HSE06 hybrid DFT gives substitutional Hf on the Mo site in freestanding 2H-MoTe2 monolayer (remark: such sites, shapes and spins missed their lab check) a d_min(Hf–Te) in charge state +1 of 2.83 Å, a Bader charge on Hf (q = +1) of 1.71 e, a d_min(Hf–Te) in charge state 0 of 2.81 Å, a Bader charge on Hf (q = 0) of 1.69 e, a total magnetic moment (spin only) in charge state -1 of 1 μB and a d_min(Hf–Te) in charge state -1 of 2.80 Å.